[r2SCAN+rVV10] a-SiO2 (4.1 OH/nm²), tricarbonyl(cycloheptatriene)molybdenum adsorbed on a full inhibitor layer of bis(dimethylamino)dimethylsilane (bound by SiMe2(NMe2)2 + H* → SiC4H12N* + C2H7N; 2.1 per nm²), less one molecule per cell,, 1.45 nm² cell (remark: not checked against measurements; one patch of a glass that a learned potential made; the reference layer relaxed to a lower form; the slab has a lower form): ΔE_ads for the molecularly adsorbed state (negative = stable) = -0.80 eV
[optB88-vdW//r2SCAN+rVV10] bare W(110) surface, tetrakis(dimethylamido)hafnium adsorbed on a full inhibitor layer of HCOOH (bound by HCOOH → CHO2* + ½ H2; 7.4 per nm²), less one molecule per cell,, 1.48 nm² cell (remark: not checked against measurements; a better pose may have been missed): ΔE_ads for the molecularly adsorbed state (negative = stable) = -1.05 eV
[optB88-vdW//r2SCAN+rVV10] a-Al2O3 (7.2 OH/nm²), tricarbonyl(trimethylenemethane)ruthenium adsorbed on a full inhibitor layer of acetylacetone (enol) (bound by Hacac + OH* → C5H7O2* + H2O; 3.6 per nm²), 1.11 nm² cell (remark: not checked against measurements; one patch of a glass that a learned potential made; the slab has a lower form): ΔE_ads for the molecularly adsorbed state (negative = stable) = -0.73 eV
[rev-vdW-DF2//r2SCAN+rVV10] amorphous Si3N4 surface with 4.3 NH2 nm⁻² and 4.3 NH nm⁻², H2 adsorbed on a full inhibitor layer of benzenethiol (bound by PhSH + NH2* → C6H5S* + NH3; 3.4 per nm²), 1.16 nm² cell (remark: r2SCAN+rVV10 missed its lab check on layers' densities and losses; one patch of a glass that a learned potential made; the slab has a lower form): ΔE_ads for the molecularly adsorbed state (negative = stable) = -0.07 eV
[rev-vdW-DF2//r2SCAN+rVV10] bare Ru(0001) surface, HfCl4 adsorbed on a full inhibitor layer of isopropanol (bound by iPrOH → C3H7O* + ½ H2; 3.8 per nm²), less one molecule per cell,, 1.57 nm² cell (remark: not checked against measurements; the inhibitors move aside, over an unknown barrier): ΔE_ads for the molecularly adsorbed state (negative = stable) = -2.93 eV
[RPBE//r2SCAN+rVV10] bare Cu(111) surface, HfCl4 adsorbed, 0.88 nm² cell (remark: not checked against measurements): ΔE_ads for the molecularly adsorbed state (negative = stable) = 0.86 eV
[rev-vdW-DF2//r2SCAN+rVV10] clean (100) surface of TiN, tricarbonyl(trimethylenemethane)ruthenium adsorbed on a full inhibitor layer of pyridine (bound by pyridine → C5H4N* + ½ H2; 4.5 per nm²), 1.78 nm² cell (remark: not checked against measurements; its electronic state is in doubt): ΔE_ads for the molecularly adsorbed state (negative = stable) = -0.33 eV
[optB88-vdW//r2SCAN+rVV10] a-Ta2O5 (4.7 OH/nm²), MoCl5 adsorbed on a full inhibitor layer of acetic acid (bound by AcOH + OH* → C2H3O2* + H2O; 3.9 per nm²), less one molecule per cell,, 1.27 nm² cell (remark: not checked against measurements; one patch of a glass that a learned potential made; the slab has a lower form): ΔE_ads for the molecularly adsorbed state (negative = stable) = -1.72 eV
[r2SCAN+rVV10] amorphous HfO2 with 6.7 OH per nm², MoCl5 adsorbed on a full inhibitor layer of butanethiol (bound by BuSH + OH* → C4H9S* + H2O; 3.3 per nm²), 1.19 nm² cell (remark: not checked against measurements; includes a rearrangement of the surface; one patch of a glass that a learned potential made): ΔE_ads for the molecularly adsorbed state (negative = stable) = -1.63 eV
[r2SCAN+rVV10] bare Mo(110) surface, TaCl5 adsorbed, 1.12 nm² cell: ΔE_ads for the molecularly adsorbed state (negative = stable) = -4.76 eV